First-principles data

formula	space group	case	functional	calculated bandgap [eV]	experimental value
Ni₂ZrSc	Fm3̄m	cell parameters taken from ScZrRu₂	DFT (r2SCAN)	0.00	-
Ba3P2O8	R-3m	-	MN12-SX	7.08	-
In₂Au₄YLa₅	I4mm	-	hybrid DFT (HSE06)	0.00	-
InS	R3m	(0001) biaxial strain, ε = -3.6%	HSEsol	2.26	unstrained InS (orthorhombic, Pnnm): band gap = 2.07 eV (4.2 K)